Computed values

Compound, Space group, System, Theory, Remark, Result
monoclinic HfO2, -, "Cu at the Hf position, charge -2, spin 1/2, about C1 symmetry, nucleus: O with 4 Hf at 2.12 to 2.25 Å, 4.4 Å from the atom with the most spin", r2SCAN on HSE06 geometries, in a test radical the isotropic part was over 25% off the all-electron value, isotropic ¹⁷O hyperfine coupling a -3.45 MHz; axial ¹⁷O hyperfine coupling b (A∥ = a + 2b) -1.33 MHz
HfF4(100), -, "reaction Hf(HCOO)3* + F* → Hf vacancy + HfF(HCOO)3(g) at a top Hf atom (originally bonded to 6 F), 1.52 nm² cell", ωB97M-V//r2SCAN+rVV10, not checked against measurements, desorption energy of the etch product 5.45 eV
"acetic acid adsorbed on fluorinated rutile TiO2(110), with 5.2 terminal F and 5.2 bridging F per nm²", -, "coverage 0.87 per nm², intact", r2SCAN+rVV10, "not checked against measurements; depends on the slab's thickness; the surface is metastable, as it has a lower form", adsorption energy (negative if bound) -0.60 eV
added oxygen atom in amorphous Ru70Ta30, -, "in one cell, at the highest saddle of the easiest endless path, with nearby atoms Ta 2.00, Ru 2.03, Ru 2.07, Ta 2.55 Å away, without zero-point energy", PBEsol on rescaled r2SCAN geometries, not checked against measurements; for H in metallic glasses such barriers are mostly above the measured ones; a learned potential made the glass, "activation energy of permeation (per atom, from triplet O2 gas) -0.95 eV; activation energy of diffusion 1.99 eV"
Si-O bond-breaking step for hydridosilsesquioxane (cluster model SiH3-OSiH3) reacting with F⁻ in water, -, "3 further explicit waters, etchant at 1 mol/L, associative path", PBE0-D3(BJ)/SMD//B3LYP-D4, this method missed its lab check, "Gibbs energy of the reactant complex relative to the separated reactants (25 °C) 38.7 kJ/mol; Gibbs energy of the intermediate relative to the separated reactants (adduct, 25 °C) 25.3 kJ/mol; Gibbs energy of the product complex relative to the separated reactants (25 °C) 40.4 kJ/mol"
substitutional gold on an tungsten site in a-W2N, -, mean over sites, DFT (r2SCAN), not checked against measurements; a learned potential made the glass; some hops end in hardly any well; only 2 sites gave a value; sites were chosen for an easy hop of the host's atom, barrier to hop into a neighbouring W vacancy 0.39 eV; activation energy of the vacancy hop relative to W's own (barrier difference less binding) -1.28 eV
"α-MoO3 (010), clean surface", -, "ligand transfer O* + Hacac → O-H* + acac*, which hands acac to a top Mo atom (originally bonded to 6 O), 1.29 nm² cell", transition-state theory on HSE06-D3(BJ)//r2SCAN+rVV10, not checked against measurements; the slab may be too thin, "log10 of the rate constant of crossing the barrier in s⁻¹ (from the adsorbed state, 150 °C) -0.9; log10 of the rate constant of crossing the barrier in s⁻¹ (from the adsorbed state, 250 °C) 1.7; log10 of the rate constant of crossing the barrier in s⁻¹ (from the adsorbed state, 350 °C) 3.4"
cubic PtAl, "P213, No. 198", "free-standing (100) slab, 0.98 nm thick,, 8 atomic layers, both faces Al/Pt-terminated and cut 0.92 Å above the next Al/Pt layer", DFT (r2SCAN), this method missed its lab check on elements' work functions, work function 4.53 eV
B4 ZnO, -, "Zn monovacancy, charge 0, spin 1, about Cs symmetry, nucleus: Zn with 4 O at 1.94 to 2.00 Å, 2.0 Å from the atom with the most spin, mean of 2 alike, the lower in isotropic coupling's size of 2 such", PBEsol on HSE06 geometries, the isotropic part lacks core polarization, isotropic ⁶⁷Zn hyperfine coupling a -7.26 MHz; axial ⁶⁷Zn hyperfine coupling b (A∥ = a + 2b) -0.88 MHz
CH3C(CH2)OH adsorbed on Co(0001), -, -, detailed balance with unit sticking on rev-vdW-DF2, this method missed its lab check on binding energies, log10 of the desorption rate constant in s⁻¹ (200 °C) 5.7; log10 of the desorption rate constant in s⁻¹ (300 °C) 7.8; log10 of the desorption rate constant in s⁻¹ (400 °C) 9.3
amorphous indium zinc oxide with an atomic In:Zn ratio of 1:3, -, "Zn atom (bonded to 4 O; to 5 O without the defect; 2.74 Å from the defect) at interstitial H (charge -1; as H on metal; nearest metals Zn at 1.7 Å, Zn at 1.8 Å, In at 2.7 Å, Zn at 2.7 Å and Zn at 2.9 Å)", DFT (r2SCAN), "not checked against measurements; a learned potential made the glass; usually not the lowest form at this charge; without the cell's charged background, about 0.2 eV higher per unit of positive charge; with the core hole its sign may differ", initial-state Zn 1s binding-energy shift (relative to its element's mean in the defect-free film) -0.25 eV; initial-state Zn 1s binding-energy shift (relative to the same atom without the defect) 0.43 eV
amorphous indium zinc oxide with an atomic In:Zn ratio of 1:1, -, "O atom (bonded to 4 In; 2.59 Å from the defect) at an O vacancy (charge +2; the missing O was bonded to 4 In; nearest metals In at 2.3 Å, In at 2.3 Å, In at 2.3 Å, In at 2.5 Å and In at 3.3 Å)", HSE06 on r2SCAN geometries, such values missed their lab check; a learned potential made the glass; the structure isn't a minimum in HSE06; includes a lasting rearrangement of the glass, quadrupole coupling C_Q of ¹⁷O 4.38 MHz
α-SiO2(0001) (quartz) with 9.7 geminal Si–OH groups per nm², -, "surface O atom (bonded to H and Si, and to Al of the adsorbate; donating an H bond to O; 0.1 Å below the adsorbate-free surface's top heavy atom) beside intact adsorbed AlMe2Cl, coverage 0.70 per nm²", r2SCAN+rVV10, -, bond length O-H 1.01 Å; bond length O-Si 1.65 Å; bond length O-Al (to the adsorbate) 1.95 Å; hydrogen-bond length from H to its acceptor (donated to O) 1.57 Å
the reaction CH3NHCH* → CH3NHC* + H* on Si-terminated CoSi2(111), -, -, harmonic transition-state theory on optB88-vdW//rev-vdW-DF2, the same calculation in rev-vdW-DF2 missed its lab check on barriers, "log10 of the forward rate constant in s⁻¹ (200 °C) 5.0; log10 of the forward rate constant in s⁻¹ (300 °C) 6.6; log10 of the forward rate constant in s⁻¹ (400 °C) 7.8; log10 of the backward rate constant in s⁻¹ (300 °C, per site at unit coverages) 5.6"
"second reaction intermediate of Si–N bond cleavage by H2O, assisted by H3PO4, in the Si(NH2)2F-NHSiH3 cluster model of silicon nitride in water", -, "3 further explicit waters, etchant at 1 mol/L, associative path; at this point: adduct", B3LYP-D4/C-PCM, -, Si-N distance (bond to the leaving group) 1.710 Å; Si-O distance (new bond) 1.658 Å; angle between the new bond and the bond to the leaving group 123 degrees
rutile TiO2 with 2 Ti replaced by Al and 1 oxygen vacancy in a supercell of 16 formula units, -, "lowest arrangement found, (101) film strained 50% of the way to the lattice of IrO2, space group Cm, the ideal rutile cell's axes", PBEsol on r2SCAN+rVV10 geometries, this method missed its lab check; the rutile cell can't hold a distortion that may lower it; functionals give different space groups; for one orientation of the dopants, optical permittivity along a 6.29; optical permittivity along b 6.20; optical permittivity along c 7.68